compound & symmetry & case & theory & result \\
\hline
Ge2SSe & Pmn21, no. 31 & -1.5% biaxial strain in the (010) plane & rev-vdW-DF2 & unit-cell parameter a 3.728 Å; unit cell dimension b 21.72 Å; lattice parameter c 4.299 Å; ρ 4.891 g cm⁻³; average nearest-neighbour interatomic distance 2.496 Å; shortest bond length from Ge to its first coordination sphere 2.445 Å \\
Na2H6SnO6 & - & two-dimensional (2D) nanosheet & PBE+D3(BJ) & electron affinity (EA) 2.0 eV \\
Na3Sb & Pmm2 & - & AM05 & electronic DOS in a window of about ±0.2 eV centered on the Fermi energy 0.267 states/eV per atom; mean carrier speed at the Fermi energy 6.498 10⁵ m/s \\
orthorhombic NiTiSi & Pnma, no. 62 & +3% biaxial strain in the (001) plane & CHGNet 0.3.0 (machine-learned potential) & E_strain 5.819 meV per atom; mean biaxial stress (tension positive) 2.635 GPa \\
tetragonal strontium titanium trioxide & - & +2% uniaxial strain along [001], other dimensions held & PBEsol+U & E_strain 4.498 meV per atom; axial stress under uniaxial loading (tensile positive) 6.159 GPa \\
NbTaO4 & Cmmm, no. 65 & - & LDA (VWN) & electronic DOS in a window of about ±0.2 eV centered on the Fermi energy 0.469 states/eV per atom \\
Be12Mn & I4/mmm & - & GGA-PBE & volume 8 Å3/atom \\
MgSnO2 & P4mm, no. 99 & - & LDA & volume 17 Å3/atom \\